Computed values

We ran r2SCAN on MgY2HfO6 [P21/c] and found that its mean electron mass is 1.14 electron masses.
When BeCdHgTe$_3$ [Cm] is calculated with r2SCAN, the mean electron mass is 0.10 electron masses.
When an isolated sheet of arsenic(III) selenide (As$_2$Se$_3$) [P-3m1] (3-layer stack) is calculated with GLLB-SC, the mean electron mass is 0.11 electron masses.
We ran LDA on Ga$_5$As$_3$Se$_3$ [Pmm2] (remark: doubtful: the gap is so narrow that the bands may be inverted) and found that its mean electron mass is 0.06 electron masses.